Calculated properties

crystal & symmetry & theory & K$_0$ [GPa] \\
\hline
SrPd$_5$As$_3$ & Cmcm, orthorhombic & DFT-r2SCAN & 115 \\
NaNdMo$_2$O$_8$ & I$\bar{4}$, tetragonal & DFT-r2SCAN & 78 \\